Crystal & Symmetry & System & Theory & Calculated minimum direct band gap [eV] \\
\hline
ordered Sc$_{0.5}$Al$_{0.5}$N & P$\bar{4}$m2, no. 115 & ε$_{biax}$ = -1% in the (001) plane & HSE06 hybrid DFT & 4.241 \\
BeCd3Te4 & I-42m & - & evGW@r²SCAN & 2.341 \\
Ba3P2 & P-3m1 & - & BEEF-vdW & 0.694 \\
ordered AgAl$_{0.5}$Ga$_{0.5}$S$_{0.5}$Se$_{1.5}$ & P1, no. 1 & - & rev-vdW-DF2 & 0.915 \\
GeSi5C6 & P3m1 & on the lattice of SnSi5C6 & evGW0@PBEsol & 4.054 \\
SrSeF$_{6}$ & C2/m, no. 12 & - & HSE06 hybrid DFT & 5.985 \\
Hg$_{2}$Mg$_{4}$SeTe$_{5}$ & P3m1, no. 156 & uniaxial strain ∥ [11$\bar{2}$0]: +0.8% & r²SCANh & 0.732 \\
RbSbCl$_{3}$F & P1, no. 1 & - & SCAN0 & 5.334 \\